Calculated properties

Compound & Case & Functional & Remark & Adsorption energy for molecular (undissociated) adsorption, negative if favourable [eV] \\
\hline
bare cobalt(0001) & HfCl4 adsorbed on a full inhibitor layer of acetylacetone (enol) (bound by Hacac → C5H7O2* + ½ H2; 2.7 per nm²), surface cell area 1.47 nm² & optB88-vdW//r²SCAN+rVV10 & not checked against measurements & -0.50 \\
non-crystalline Al$_2$O$_3$ with 7.2 surface OH groups per square nanometer & WCl5 adsorbed on a full inhibitor layer of acetylacetone (enol) (bound by Hacac + OH* → C5H7O2* + H2O; 3.6 per nm²), surface cell area 1.11 nm² & optB88-vdW//r²SCAN+rVV10 & not checked against measurements; one patch of a glass that a learned potential made; the slab has a lower form & -0.90 \\
bare tungsten(110) & Mo(CO)6 adsorbed on a full inhibitor layer of acetic acid (bound by AcOH → C2H3O2* + ½ H2; 7.4 per nm²), less one molecule per cell,, surface cell area 1.48 nm² & rev-vdW-DF2//r²SCAN+rVV10 & not checked against measurements & -0.31 \\
Si(100)-(2×1), with one H on each dimer atom & MoCl5 adsorbed on a full inhibitor layer of butylphosphonic acid (bound by BuPO3H2 + H* → PC4H10O3* + H2; 5.1 per nm²), 1.18 nm² cell & optB88-vdW//r²SCAN+rVV10 & not checked against measurements & -0.82 \\
amorphous Si2N2O with 1.7 NH2, 3.4 OH and 3.4 NH per nm² & SiHCl3 adsorbed, 1.18 nm² cell & ωB97M-V//r²SCAN+rVV10 & not checked against measurements; includes a surface proton's move; one patch of a glass that a learned potential made; the slab has a lower form & -0.50 \\
bare ruthenium(0001) & tricarbonyl(trimethylenemethane)ruthenium adsorbed on a full inhibitor layer of methanesulfonic acid (bound by MeSO3H → CH3SO3* + ½ H2; 5.7 per nm²), surface cell area 1.57 nm² & optB88-vdW//r²SCAN+rVV10 & not checked against measurements & -0.52 \\
NH$_2$/NH-terminated amorphous Si$_3$N$_4$ (4.3 NH$_2$/nm², 4.3 NH/nm²) & tetraisopropoxohafnium adsorbed on a full inhibitor layer of acetylacetone (enol) (bound by Hacac + NH2* → C5H7O2* + NH3; 3.4 per nm²), less one molecule per cell,, surface cell area 1.16 nm² & optB88-vdW//r²SCAN+rVV10 & not checked against measurements; crowded by its periodic images; one patch of a glass that a learned potential made; the slab has a lower form & -1.55 \\
methylated amorphous SiO2 (a model of SiOCH), with 2.8 Si-CH3 and 1.4 OH per nm² & 1,2,4-triazole adsorbed, 1.45 nm² cell & ωB97M-V//r²SCAN+rVV10 & not checked against measurements; one patch of a glass that a learned potential made; the slab may have a lower form & -0.99 \\
bare molybdenum(110) & MoOCl4 adsorbed on a full inhibitor layer of butanal (bound by butanal → C4H7O* + ½ H2; 5.9 per nm²), less one molecule per cell,, surface cell area 1.54 nm² & r²SCAN+rVV10 & not checked against measurements; it binds more strongly between the inhibitors; the adsorbed precursor is ionized, so this holds only at about one per cell & -1.94 \\
amorphous HfO2 with 6.7 OH per nm² & (cyclopentadienyl)tris(dimethylamido)hafnium adsorbed on a full inhibitor layer of acetylacetone (enol) (bound by Hacac + OH* → C5H7O2* + H2O; 3.3 per nm²), less one molecule per cell,, 1.19 nm² cell & HSE06-D3(BJ)//r²SCAN+rVV10 & not checked against measurements; one patch of a glass that a learned potential made & -0.80 \\
amorphous WO3 with 4.1 OH per nm² (a model of tungsten's native oxide) & (dimethylamino)trimethylsilane adsorbed, 1.46 nm² cell & rev-vdW-DF2//r²SCAN+rVV10 & not checked against measurements; one patch of a glass that a learned potential made & -0.72 \\
amorphous MoO$_3$, OH coverage 4.1 nm⁻² (native MoOx model) & bis(ethylcyclopentadienyl)ruthenium adsorbed, surface cell area 1.46 nm² & HSE06-D3(BJ)//r²SCAN+rVV10 & not checked against measurements; an electron probably moves on adsorption; its electronic state is in doubt; one patch of a glass that a learned potential made; the adsorbed molecule is an ion & -1.62 \\
native copper oxide modeled as Cu$_2$O(100) with 5.6 bridging OH nm⁻² & bis(ethylcyclopentadienyl)ruthenium adsorbed on a full inhibitor layer of acetic acid (bound by AcOH + OH* → C2H3O2* + H2O; 5.6 per nm²), surface cell area 1.43 nm² & rev-vdW-DF2//r²SCAN+rVV10 & not checked against measurements & -0.55 \\
clean C54-TiSi$_2$(001) & tricarbonyl(trimethylenemethane)ruthenium adsorbed on a full inhibitor layer of butanethiol (bound by BuSH → C4H9S* + H*; 5.1 per nm²), less one molecule per cell,, surface cell area 1.57 nm² & r²SCAN+rVV10 & not checked against measurements; includes a rearrangement of the surface; the slab has a lower form & -0.48 \\
bare (100) face of TiN & tricarbonyl(trimethylenemethane)ruthenium adsorbed on a full inhibitor layer of trichloro(propyl)silane (bound by Si(nPr)Cl3 → SiC3H7Cl2* + Cl*; 1.7 per nm²), less one molecule per cell,, surface cell area 1.78 nm² & rev-vdW-DF2//r²SCAN+rVV10 & not checked against measurements; its electronic state is in doubt & -0.99 \\
hydroxylated monoclinic ZrO2(-111), with 4.5 bridging OH per nm² & bis(ethylcyclopentadienyl)ruthenium adsorbed on a full inhibitor layer of (dimethylamino)trimethylsilane (bound by SiMe3(NMe2) + H* → SiC3H9* + C2H7N; 3.0 per nm²), 1.33 nm² cell & r²SCAN+rVV10 & not checked against measurements & -0.59 \\
AlN(0001) fully covered by NH$_2$ and NH$_3$ in a 3:1 ratio, one per top Al site & bis(acetylacetonato)dicarbonylruthenium adsorbed, surface cell area 1.00 nm² & optB88-vdW//r²SCAN+rVV10 & not checked against measurements; crowded by its periodic images; the polar slab has an unscreened field & -0.95 \\
bare platinum(111) & H2 adsorbed on a full inhibitor layer of (dimethylamino)trimethylsilane (bound by SiMe3(NMe2) → SiC5H14N* + ½ H2; 1.8 per nm²), surface cell area 1.67 nm² & RPBE//r²SCAN+rVV10 & r2SCAN+rVV10 missed its lab check on layers' densities and losses & 0.17 \\
bare Cu(110) & H2 adsorbed, 1.08 nm² cell & rev-vdW-DF2//r²SCAN+rVV10 & this method missed its lab check on desorption & -0.02 \\
non-crystalline Ta$_2$O$_5$ with 4.7 surface OH groups per square nanometer & tetraisopropoxohafnium adsorbed, surface cell area 1.27 nm² & optB88-vdW//r²SCAN+rVV10 & not checked against measurements; one patch of a glass that a learned potential made; the adsorbed molecule has a nearly broken bond; the slab has a lower form & -2.99 \\